Simulation summary

With optB88-vdW//rev-vdW-DF2, we obtain for SiICH3(ads) → SiCH3(ads) + I(ads) on tetragonal MoSi2(110) (Mo/Si termination) (remark: the same calculation in rev-vdW-DF2 missed its lab check; the saddle has no imaginary mode on a rigid slab) an activation barrier relative to the adsorbed reactant of 0.01 eV.

With DD-PBE0 on HSE06 geometries, we obtain for F on O's site next to Ga on Mg's site in MgO (space group Fm-3m) (charge +1, spin 1/2, about C4v symmetry, nucleus: Ga with 5 O at 1.94 to 2.15 Å, part of the defect and with the most spin) (remark: this charge is never the stable one; the isotropic part lacks core polarization) a Fermi contact term for ⁶⁹Ga of 6420 MHz and an axial hyperfine coupling constant b of ⁶⁹Ga (with A∥ = a + 2b) of 49.0 MHz.

Calculations on Al on Si's site next to O on C's site in 4H-SiC (space group P63mc) (4H polytype, charge 0, spin 1/2, on the hexagonal site of C and the quasi-cubic site of Si, about C1 symmetry, nucleus: O with 2 Si at 1.77 to 1.78 Å and 1 Al at 1.94 Å, part of the defect, 2.58 Å from the atom with the most spin) with DD-PBE0 on HSE06 geometries yield a ¹⁷O isotropic hyperfine coupling constant of -167 MHz, a ¹⁷O dipolar hyperfine coupling T (A∥ = a_iso + 2T) of -8.74 MHz, a nuclear quadrupole coupling constant of ¹⁷O of 4.70 MHz and a spin density integrated over the atom's Voronoi cell of 0.102 electrons.

With DFT-PBEsol, we obtain for the A step (close-packed, with a square microfacet) on the (111) surface of Ni (space group Fm-3m) (unreconstructed, one layer high, from the vicinal (335) surface with terraces 7.8 Å wide, for the Ni atom with 10 neighbours within 2.94 Å) an outward displacement from the bulk position normal to the vicinal surface of 0.06 Å, an average relative bond-length change Δd/d_bulk of 0.1 %, a centre of gravity of the occupied d states referenced to the Fermi energy of -1.86 eV and a local magnetic moment of 0.66 μB.

With TASK on r2SCAN geometries, we obtain for 3C-SiC (F-43m) at a substitutional Pb doping level of 7.6×10²⁰/cm³ (1.56% of C sites) (periodic dopants in charge state q = 0, undoped lattice parameters from r2SCAN, w/o SOC) (remark: not checked against measurements) a calculated lowest in-gap impurity band centre, E − E_VBM of 0.91 eV, a calculated low-energy edge of the first impurity band in the forbidden gap, referenced to the valence band edge of 0.72 eV, a calculated top of the lowest impurity-state band in the gap above the valence band maximum of 1.43 eV, an occupancy of the lowest-energy impurity band lying in the gap of 100 %, a Pb weight of the lowest impurity band in the band gap of 33 % and a share on Pb's neighbours of the lowest impurity band in the gap of 22 %.

With detailed balance with unit sticking on rev-vdW-DF2, we obtain for the cyclic adsorbate cyclo[C(CO)CHCHCHCH] on a Pt(111) slab (remark: this method missed its lab check on binding energies) a log₁₀ of the desorption rate coefficient in s⁻¹ at 200 °C of -14.5, a log₁₀ of the desorption rate coefficient in s⁻¹ at 300 °C of -8.6 and a log₁₀ of the desorption rate coefficient in s⁻¹ at 400 °C of -4.4.

Calculations on the reaction AlCl3* → AlCl2* + Cl* on Al-terminated Al3Ta(110) precovered with 8.6 Cl per nm² (slab cell with a surface area of 1.4 nm²) with RPBE//rev-vdW-DF2 (remark: the layer has a lower arrangement that the search missed; the barrier may be far too high, as the path may not begin at the reactant's lowest pose; the surface itself rearranges; may include a further rebuilding of the surface; no saddle, and the path may rise further) yield an energy of the highest point on the proposed path relative to the gas-phase reactant of 3.08 eV.

Calculations on the reaction Si2Cl6* → 2 SiCl3* on Si-terminated NbSi2(10-12) precovered with 3.9 Si per nm² (slab cell with a surface area of 1.53 nm²) with harmonic transition-state theory on rev-vdW-DF2 (remark: this method missed its lab check on clean surfaces' barriers; the search may have missed a lower arrangement of the layer; DFT didn't follow the whole path) yield a log10 k_fwd (s⁻¹) at 200 °C of 8.3, a log10 k_fwd (s⁻¹) at 300 °C of 9.0, a log10 k_fwd (s⁻¹) at 400 °C of 9.5 and a reactive sticking coefficient at 300 °C (log10) of -3.1.

Calculations on the point defect H_i in cubic aluminium arsenide (defect charge of +1) with HSE06 (partly with r2SCAN force constants) + T-matrix (remark: not checked against measurements; the defect's scattering is probably a little low; a charged defect's resonance can depend on the cell's size; rough, as an atom is too loosely held to be harmonic) yield a ν_res, lowest resonant scattering frequency of phonons, sharp or broad, from phase shifts of 1.8 THz.

Calculations on the etch step *AlF + *N + HF(g) + H2O(g) → *AlF-F + *N-H + H2O(g), where F is shared with Al (HF splitting its H-F bond over AlF and N, with H2O as the proton's relay) on F/H-terminated AlN(10-10) (one F per surface Al, one H per surface N) (A_cell = 0.93 nm²) with RPBE//r2SCAN+rVV10 (remark: not checked against measurements) yield an activation energy E_a with respect to the adsorbed reactant state of 2.99 eV, a transition state energy E_TS referenced to the free reactants of 2.47 eV and a reverse barrier height measured from the adsorbed product state of 0.44 eV.

With RPBE, we obtain for an adsorbed Ti monomer at a type-B step (triangular microfacet) on Co(0001) an adatom energy at the step bottom relative to the terrace of -0.435 eV.

Calculations on the aqueous cleavage of the Si-O bond of Si(OH)-O at a corner of the cube Si8O12, whose other corners bear H (a cluster model of SiO2) by F⁻ (associative pathway, 3 additional explicit waters, etchant concentration 1 mol/L) with LC-ωPBE-D3(BJ)/SMD//B3LYP-D4 (remark: this method missed its lab check) yield a ΔG(separated reactants → reactant complex) at 25 °C of 23.6 kJ/mol, a Gibbs free energy of the first transition state (Si-F bond formation) relative to the separated reactants at 25 °C of 53.3 kJ/mol and a free energy of the adduct intermediate relative to the isolated reactants at 25 °C of 29.2 kJ/mol.

Calculations on GaN(0001) with 75% of the surface Ga atoms terminated by NH2 and 25% by NH3, after adsorption of 7.6 HCl/nm² (1.05 nm² slab cell) with r2SCAN+rVV10 (remark: a rebuilt layer, which a real surface needn't reach; the polar slab has an unscreened field) yield a n_bb,broken per simulation cell of 9.

Calculations on the elementary step H2O* + Cl* ⟶ HCl* + OH* on Cl-precovered Mo(110) at 5.3 Cl per nm² (slab cell with a surface area of 1.12 nm²) with rev-vdW-DF2 (remark: this method missed its lab check on clean surfaces' barriers; an adsorbed state may be short-lived; the saddle has no imaginary mode on a rigid slab; the layer rearranges into a higher form than its reference, and a lower one may exist) yield a reverse barrier referenced to the products adsorbed separately of 0.22 eV.

With LAK on r2SCAN geometries, we obtain for an O atom (bonded to 1 In, 1 Ga and 2 Zn; 3.16 Å from the defect) at an O vacancy holding one H (charge +1; as H on metal; the missing O was bonded to 2 In and 2 Zn; nearest metals Zn at 1.7 Å, In at 2.2 Å, In at 2.5 Å, Zn at 2.7 Å and Ga at 3.2 Å) in a-InGaZnO (In:Ga:Zn = 1:1:2) (remark: such values missed their lab check; a learned potential made the glass) a ¹⁷O NMR quadrupolar coupling parameter C_Q of 3.71 MHz.

Calculations on one impact of a neutral 5 eV Cl atom on free monolayer of h-BN (incident along the normal, on a line that passes 0.71 Å from B at the top and 0.73 Å from N at the top, slab at 0 K, depths below the host's highest atom, negative above it) with r2SCAN molecular dynamics (remark: one trajectory, not a mean) yield an E_kin of the projectile at 1.3 fs of 5.26 eV, an E_kin of the projectile at 13 fs of 5.37 eV, an E_kin of the projectile at 24.7 fs of 5.02 eV, an E_kin of the projectile at 40.2 fs of 0.95 eV, an E_kin of the projectile at 82.1 fs of 0.44 eV and an E_kin of the projectile at 124 fs of 0.31 eV.

With DFT-r2SCAN, we obtain for an O atom (neighbours Ga at 1.83 Å (which has 4 O), Zn at 1.96 Å (4 O), In at 2.18 Å (3 O); 3.1 Å from the defect) at an O vacancy holding one H (charge 0; as H on metal; the missing O was bonded to 2 In and 1 Zn; nearest metals In at 2.1 Å, Zn at 2.5 Å, In at 2.5 Å, Zn at 2.6 Å and Zn at 3.7 Å) in amorphous InGaZnO4 of low density (4.75 g/cm³) (remark: a learned potential made the glass; this form is never the stable one in HSE06) a s-orbital spin population in the atom's PAW sphere of 0.009 electrons and a p-orbital spin population in the atom's PAW sphere of 0.062 electrons.

With PBEsol ΔSCF on HSE06 geometries, we obtain for a C atom (bonded to 4 Si at 1.91 to 1.94 Å; 3.1 Å from the defect's centre; 0.5 Å into the 4H-SiC from the interface at the C face (000-1) of 4H-SiC) at a C dangling bond (backed by three Si) with N in place of the C (charge 0; 0.9 Å into the 4H-SiC from the interface at the C face (000-1) of 4H-SiC) in a stack of SiO2/4H-SiC structure with polar interfaces (remark: atoms' shifts narrowly missed their lab check; one small model of the interface) a C 1s BE shift vs. the same atom without the defect of 0.10 eV, an initial-state component of the C 1s CLS vs. the same atom in the defect-free cell of 0.12 eV and a final-state (screening) contribution to the C 1s binding energy shift relative to the same atom in the defect-free structure of -0.02 eV.

With rev-vdW-DF2, we obtain for the RuCl4 adsorbate on the Al/Ru-terminated RuAl(110) facet a shortest Ru-Al distance (adsorbate Ru, surface Al) of 2.32 Å, a shortest Cl-Ru distance (adsorbate Cl, surface Ru) of 2.38 Å and a Ru–Cl bond distance in the adsorbate of 2.37 Å.

With rev-vdW-DF2, we obtain for CH3CHI on the (0001) face of ruthenium precovered by N,N′-dimethylacetamidinate at 3.1 per nm² (1.59 nm² cell, Me-amd: N,N'-dimethylacetamidinate) a shortest I-Ru distance (adsorbate I, surface Ru) of 2.66 Å, a maximum C-H bond length within the adsorbate of 1.20 Å, a C–C bond distance in the adsorbate of 1.46 Å and a C–I bond distance in the adsorbate of 2.18 Å.

Calculations on the aqueous SiF3-OSiF3 + OH⁻ reaction (Si–O cleavage, SiO2 cluster model) (associative pathway, 3 additional explicit waters, etchant concentration 1 mol/L) with ωB97M-V/C-PCM//B3LYP-D4 (remark: this method missed its lab check; the change with temperature is unreliable) yield a common logarithm of the transition-state theory (TST) rate per bond per second in 1 molar etchant at 80 °C of 5.5.

Calculations on the Ca_Hf–S_O pair in m-hafnium dioxide (charge +1, spin 1/2, on the O site with 3 Hf at a mean 2.08 Å, about C1 symmetry, nucleus: O with 3 Hf at 2.07 to 2.27 Å and 1 Ca at 2.33 Å, 3.27 Å from the atom with the most spin) with r2SCAN on HSE06 geometries (remark: this charge is never the stable one) yield a nuclear quadrupole coupling constant of ¹⁷O of 1.70 MHz and a spin density integrated over the atom's Voronoi cell of 0.018 electrons.

With DD-r2SCAN, we obtain for the Ti_Ga–Zn_Ga pair in monoclinic gallia (most stable geometry for each charge state) (remark: the supercell may bias an open shell's anisotropy; not checked against measurements) a lowest principal elastic dipole moment at charge -1 and E_F = E_v (positive sign: defect expands the lattice) of 7.2 eV, an intermediate principal value of the elastic dipole tensor (positive = expansive) for charge state -1, Fermi level at the VBM of 7.7 eV and a P_1 in the -1 charge state for E_F = E_v (elastic dipole principal values ordered P_1 ≥ P_2 ≥ P_3, positive for dilatation of the crystal) of 9.7 eV.

With r2SCAN+rVV10, we obtain for t-ZrO2 (P42/nmc) doped with N and H at 1.56% and 1.56% of the anion positions, respectively (relaxed lattice, Zr32O62NH simulation cell) a unit-cell volume per cation site of 33.55 Å^3.